* CuAsSe2 in Pnma: r2SCAN+rVV10 total magnetic moment per atom 0.00 Bohr magnetons per atom
* thallium indium diselenide in R-3m: strained cells' levels (r2SCAN, without spin-orbit coupling) electron DP constant 1.9 eV
* MgSb$_2$ in I4$_1$22: r2SCAN+rVV10 compression modulus 35 GPa
* Li$_2$Zn$_2$InGa$_5$As$_8$ in Pmm2, (100) slab: PBEsol surface formation energy 0.64 J/m2
* HfZrSb in Pnma, (210) slab: r2SCAN surface formation energy 1.40 J/m2
* BaIn$_2$O$_4$ in P2$_1$/c: r2SCAN+rVV10 formation energy -2.22 eV per atom
* OsGa$_2$ in I4/mmm: Boltzmann transport at a constant relaxation time (r2SCAN's bands fitted to HSE06's, with spin-orbit coupling) doping-optimized n-type power factor at 600 K for a 10 fs scattering time 48.2 μW/(cm K²), (S²σ)_max for electron doping along the highest-PF axis (CRTA, τ = 10 fs, T = 600 K) 67.8 μW/(cm K²), (S²σ)_max for hole doping (CRTA, τ = 10 fs, T = 600 K) 20.7 μW/(cm K²), best-axis power factor S²σ at optimal hole doping at 600 K for a relaxation time of 10 fs 29.2 μW/(cm K²), intrinsic (undoped) thermoelectric power at 600 K 221 μV/K, n-type conductivity mass at 600 K and a doping level of 10²⁰ cm⁻³ 0.54 m_e
* Li$_3$CoTa$_2$O$_8$ in C2/m, (001) slab, without spin polarization: r2SCAN+rVV10 (remark: may be polar) surface formation energy 0.82 J/m2
* Li$_2$MgGa in R-3m: r2SCAN compression modulus 35 GPa
* gallium vanadate in C222$_1$: r2SCAN+D4 modulus of rigidity 14 GPa, elastic modulus 24 GPa
* WRe2O6 in P42/mnm: r2SCAN ρ$_{calc}$ 11.07 g/cm³, decomposition energy ΔE$_d$ (compound minus competing phases) 160 meV per atom, atomisation energy per atom 6.10 eV per atom, density of states at the Fermi level 0.30 per eV per atom
* ZnIn$_2$Ga$_2$O$_7$ in P6$_3$mc, temperature: 300: r2SCAN largest eigenvalue of κ$_{lat}$ (r2SCAN, phonon BTE, T = 300 K) 20.65 W m-1 K-1, direction-averaged phonon thermal conductivity of the isotopically pure crystal at 300 K from the Boltzmann transport equation with r2SCAN 18.28 W m-1 K-1, four-phonon scattering fraction for heat-carrying modes at 300 K from the Boltzmann transport equation with r2SCAN 4.7 %, phonon mean free path at which the normalized cumulative κ$_L$ reaches 0.5 (BTE with r2SCAN, T = 300 K) 90.7 nm, phononic thermal conductivity κ$_{ph}$ parallel to the crystallographic a axis at 300 K from the BTE at the r2SCAN level 20.65 W m-1 K-1, b-axis lattice thermal conductivity at 300 K from the Boltzmann transport equation with r2SCAN 20.65 W m-1 K-1